DFT results

crystal  space group  system  method  remark  result
pyrochlore Lu2V2O7  Fd-3m  at 4 GPa  r2SCAN  doubtful: the average over energy may be far from the value at the Fermi level itself, and can even change the other way  DOS within ~0.4 eV of EF 0.225 states/eV per atom
Mg2BeCd3Se6  P3m1  -  r2SCAN  -  cell volume per atom 26.1 Å3/atom
Cu2SiTe3  Cm  -  PBEsol  -  DOS within ~0.4 eV of EF 0.340 states/eV per atom
Mo2Sn2S7Se  P3m1  at a pressure of 1 GPa  rVV10  -  cell volume per atom 20.8 Å3/atom
Sc3HfAg4  P4/mmm  -  r²SCAN+SOC  -  DOS within ~0.4 eV of EF 0.931 states/eV per atom
PbLaN  P4/nmm  -  PBEsol  -  formation energy per atom -0.76 eV per atom
infinite-layer SrCuO2  P4/mmm  -  r2SCAN  -  Debye temperature (elastic) 499.6 K
CrZn3Se4  P-43m  antiferromagnetic order between adjacent (111) planes  HSE06  -  largest atomic spin magnetic moment 3.725 Bohr magnetons